DFT results

Crystal  Space group  System  Theory  G/A (ballistic) across (001) [×10¹⁵ S/m²]  G/A (ballistic) across (100) [×10¹⁵ S/m²]  G/A (ballistic) across (110) [×10¹⁵ S/m²]  G/A (ballistic) across (101) [×10¹⁵ S/m²]  G/A (ballistic) across (111) [×10¹⁵ S/m²]
TlCu6S4  I4/mmm  r2SCAN structure  r2SCAN  0.0978  0.264  0.234  0.261  0.233